beta-SiC / DFT-PBE (remark: doubtful: it includes the strain energy of another functional's geometry) / energy relative to the R3m phase -1.06 meV atom⁻¹